DFT results

compound & system & theory & remark & result \\
\hline
dissociation of adsorbed Rh(PF$_3$) into adsorbed Rh and adsorbed PF$_3$ on the Rh(111) surface at an initial phosphorus coverage of 6.0 atoms/nm² & 1.01 nm² of surface per periodic cell & r2SCAN+rVV10//rev-vdW-DF2 & this method puts whole depositions too far uphill; the surface itself rearranges; the slab's lower magnetic state isn't used & reaction energy E$_{rxn}$, non-interacting separate adsorbates -0.16 eV \\
clean Ta(110) & reaction AlMe2* → AlMe* + Me* (further dissociation; following AlMe3 → AlMe2* + Me*; the grafted Al is bonded to four Ta of the surface), cell cross-section 1.23 nm² parallel to the surface & r2SCAN+rVV10 & - & Bader charge of reacting Ta (TS) 0.46 e; Bader charge of reacting Al (TS) 1.04 e; Bader charge of reacting C (TS) -0.83 e \\